Calculated properties

[PBEsol] Pd-Ni compound Pd2Ni3 (C2/m), (100) surface, t_film = 7.3 Å: surface energy = 2.24 J/m²
[MACE-MPA-0 (machine-learned potential)] W-Co-Cu-Al compound WCoCuAl (P4mm), (110) surface, t_film = 5.9 Å: surface energy = 2.15 J/m²
[PET-MAD-S 1.6 (machine-learned potential)] Cd2ZnTe3 (cadmium zinc telluride) (Cc): volume = 32.8 Å³ per atom
[MACE-MPA-0 (machine-learned potential)] H2I3ORbZn (Cc): elastic Debye temperature = 93.82 K
[PET-OMAD-S (machine-learned potential)] HfZr5N6 (hafnium zirconium nitride) (C2/m), (010) surface, t_film = 4.8 Å: surface energy = 2.88 J/m²
[TPSS] ordered Mg0.2Cd0.8Se (Cm): volume = 29.1 Å³ per atom
[r2SCAN+D3(BJ)] ZrMoS4 (zirconium molybdenum sulfide) (Cm): lattice constant a = 5.824 Å, lattice constant b = 3.361 Å, lattice constant c = 12.33 Å, density = 4.394 g/cm³, mean distance to the nearest neighbour = 2.488 Å, mean distance from Zr to its 6 nearest neighbours = 2.527 Å
[PBE+D3(BJ)] Bi2Sb2Se3S3 (Pm): formation energy = -0.36 eV per atom
[PBE] IrCoSi2 (iridium cobalt silicide) (P2_1), (001) surface, t_film = 4.6 Å: surface energy = 1.45 J/m²
[PBE+D3(BJ)] Hf2S2TeSe (P3m1), neutral S vacancy (site 2 of 4), 36-atom cell, from the pure elements: formation energy = 4.35 eV
[PBEsol] ordered Hf0.5Ti0.5N (P4/mmm): volume = 10.5 Å³ per atom
[PBE] CGeSiSn(11-20) surface (P3m1), t_film = 7.5 Å: surface energy = 0.76 J/m²